Q: What does DFT (r2SCAN) give for Si (Fd-3m) (in compression along [100], other stresses relaxed)?
A: The length of the most stretched Si–Si bond at 0% compressive strain is 2.356 Å, the length of the most stretched Si–Si bond at 0.8% compressive strain is 2.353 Å, the length of the most stretched Si–Si bond at 2% compressive strain is 2.349 Å, the length of the most stretched Si–Si bond at 4% compressive strain is 2.343 Å, the length of the most stretched Si–Si bond at 6% compressive strain is 2.338 Å and the length of the most stretched Si–Si bond at 8% compressive strain is 2.335 Å.